Simulation summary

At the PBEsol level, Ni$_{5}$Rh$_{4}$ (I4/mmm) shows a theoretical density of 10.91 g cm⁻³, a formation energy with respect to competing phases of 49 meV per atom and a density of states at the Fermi level of 1.65 per eV per atom.
According to anisotropic Eliashberg theory in r2SCAN, AlC$_{4}$Sc$_{3}$ (Immm) has a r2SCAN superconducting critical temperature from the anisotropic Eliashberg equations with any spin–orbit coupling (SOC) correction applied of 0.0 K.